According to r²SCAN, SiC (silicon carbide) [P6_3mc, #186] (4H polytype, in compression along [2-1-10], other stresses relaxed) has a Si-C bond length (most elongated or least shortened bond) under a compressive strain of 0% of 1.882 angstrom, a Si-C bond length (most elongated or least shortened bond) under a compressive strain of 0.8% of 1.882 angstrom, a Si-C bond length (most elongated or least shortened bond) under a compressive strain of 2% of 1.880 angstrom, a Si-C bond length (most elongated or least shortened bond) under a compressive strain of 4% of 1.877 angstrom, a Si-C bond length (most elongated or least shortened bond) under a compressive strain of 6% of 1.874 angstrom and a Si-C bond length (most elongated or least shortened bond) under a compressive strain of 8% of 1.869 angstrom.